| Crystal | Symmetry | Case | Theory | Remark | Result |
|---|---|---|---|---|---|
| CrV2WN4 | P-6m2, No. 187 | W_Cr^{0}, 32-site supercell | r²SCAN | - | average DOS within approximately ±0.4 eV of the Fermi level 0.482 states/eV per atom |
| La2AlInO2 | P4mm | - | PBEsol | - | average DOS within approximately ±0.4 eV of the Fermi level 0.449 states/eV per atom; formation energy referenced to the P4/nmm phases of LaInO and LaAlO 2.777 meV per atom |
| Ti6AuAs2 | P31m, No. 157 | V_Ti^{0} (11-fold site), 27-atom supercell, referenced to the pure elements | PBEsol | doubtful: a label or description may not fit the structure that was computed | formation energy E_f 1.50 eV |
| Nb5Ni4P4 | P-1, No. 2 | Au_Ni, 1-in-8 replacement | HSE06 | - | substitution energy E_sub 2.14 eV |
| Ba3Ga2 | P4/mbm | neutral Ga interstitial, 30-atom cell | PBEsol | - | average DOS within approximately ±0.4 eV of the Fermi level 1.132 states/eV per atom |
| Y3Rh2AgIn3 | P-62m, No. 189 | - | LDA | doubtful: it includes the strain energy of another functional's geometry | E_form -0.69 eV/atom |
| AgHg2InTe4 | I-42m, No. 121 | Bi_Te, 1-in-16 replacement | GAM | doubtful: it includes the strain energy of another functional's geometry | substitution energy E_sub 1.19 eV |
| V5B2Ge | Fmmm, No. 69 | - | BLYP | - | average DOS within approximately ±0.4 eV of the Fermi level 0.511 states/eV per atom |
| LaRhGa3 (100) | I4mm, No. 107 | film 6.4 angstroms in thickness | HISS | doubtful: it includes the strain energy of another functional's geometry | surface energy σ 1.27 J/m² |
| Ir9FeSn8 | Cm | far pair | r²SCAN | - | average DOS within approximately ±0.4 eV of the Fermi level 0.440 states/eV per atom; degree of spin polarisation around E_F -7.71 %; M_tot per cell 8.155 μB; maximum local spin moment 3.514 μB; energy change ΔE on forming the pair from isolated defects 0.028 eV |
| In5S7 | C2/m | neutral In vacancy (site 3 of 3), 36-atom cell | HISS | - | average DOS within approximately ±0.4 eV of the Fermi level 0.000 states/eV per atom |
| copper iron tin sulphide (Cu2FeSnS4) | I-42m, No. 121 | (100) face, film 5.4 angstroms in thickness | PBEsol | not the ground state | average DOS within approximately ±0.2 eV of the Fermi level 0.443 states/eV per atom; degree of spin polarisation around E_F -0.33 %; maximum local spin moment 2.608 μB |
| La2PdCu (010) | Amm2, No. 38 | film 5.9 angstroms in thickness | vdW-DF2 | - | average DOS within approximately ±0.2 eV of the Fermi level 1.070 states/eV per atom |
| ScTiNi | P-62m | - | PBEsol | without LO-TO splitting | highest-frequency Γ mode without LO–TO splitting 290 cm^-1 |
| Ga2V2O7 | C2/m | (110) surface, 4.9 Å film | HSE06 | doubtful: the cells may be in different spin or electronic states, so their differences needn't come from the stated change | electron affinity 4.08 eV |
| SrCuBi (11-20) | P6_3/mmc, No. 194 | film 4.6 angstroms in thickness | LDA | - | calculated band gap 0.91 eV |
| CsAuTeSe2 (001) | C2/c, No. 15 | film 14.5 angstroms in thickness | PBEsol | - | surface energy σ 0.12 J/m² |
| MoVSe4 | Pmma, No. 51 | - | HSE03 | - | maximum local spin moment 1.355 μB |
| ZrTa5Ru6 | P2/m | (001) surface, 6.8 Å film | r²SCAN | - | average DOS within approximately ±0.2 eV of the Fermi level 0.568 states/eV per atom |
| La3Ga3Al | P-1, No. 2 | Al_La^{0} (next to 2 Al, 6 Ga and 4 La), 28-atom supercell, referenced to the pure elements | MS0 | doubtful: it includes the strain energy of another functional's geometry | formation energy E_f 1.26 eV |
| Hf2CN | R3m, No. 160 | V_Hf^{0} (next to 3 C and 1 N), 28-atom supercell, referenced to the pure elements | PET-MAD-S 1.6 (machine-learned potential) | - | formation energy E_f 5.65 eV |
| Pt2CuAl | Pmmm | Zn substituting for Cu, 1 in 8 | r²SCAN | - | lattice parameter a 2.847 Å; unit-cell edge length b 3.424 Å; c-axis length 5.661 Å; mean dopant–neighbour distance over the 12 closest atoms 2.719 Å; ΔV/V (per-atom volumes) 0.352 % |
| Cu2P | - | film with its surfaces parallel to the (111) planes, thickness ~12 Å, Pd replacing the outermost Cu atoms | PBEsol | - | average DOS within approximately ±0.2 eV of the Fermi level 0.530 states/eV per atom |
| NaInSi2O6 (001) | C2/c, No. 15 | film 10.3 angstroms in thickness | vdW-DF2 | doubtful: it includes the strain energy of another functional's geometry | surface energy σ 1.34 J/m² |